First-principles data

Pd2Ag3Au (space group P-3m1)
functional: DFT (r2SCAN)
field gradient Vzz (Au): -3.16 ×10²¹ V/m²
field gradient's asymmetry (Au): 0.00
quadrupole coupling size (Au): 41.8 MHz
highest NQR line (Au): 20.9 MHz

β-GaS (space group P63/mmc), holes
functional: HSE06 + SOC
Seebeck coefficient at 600 K (doping 1e+21 per cm³): 58 μV/K